r2SCAN+rVV10 predicts that ThSbTe (space group P4/nmm) (plane: (0 0 1), along: 1 0 0) has an ideal shear strength of 7.0 GPa and a shear strain corresponding to the ideal shear strength of 28 %.

DFT-r2SCAN gives Ti3N2 (space group R-3c) (plane: (0 0 1), along: 1 0 0) an ideal shear strength of 20.3 GPa and a shear strain corresponding to the ideal shear strength of 22 %.